Simulation summary

[PBE+D3(BJ)] Nb₂W₂S₇Se (No. 6), ε_[100] = -1.2%, uniaxial: E_strain = 1.579 meV per atom, uniaxial stress (+ tensile, − compressive) = -2.232 GPa